| Compound | Case | Theory | Remark | Result |
|---|---|---|---|---|
| Al(CH2CHCH2)(N(CH3)2) adsorbed on Al/Ir-terminated IrAl(110) | - | rev-vdW-DF2 | - | aluminum–nitrogen bond length in the adsorbate 1.95 Å; carbon–nitrogen bond length in the adsorbate 1.48 Å |
| Pca2_1 HfO$_{2}$ (010) slab in vacuum (4 cation layers) | polar c axis, coverage of 2 H$_{2}$O per 26 Å² on each face | one-shot HSE06 on r²SCAN+rVV10 orbitals and geometries | not checked against measurements; sensitive to the arrangement of H; the k-mesh can miss a band edge | electron affinity (EA) based on the bulk conduction band edge, averaged over the top and bottom surfaces 1.74 eV |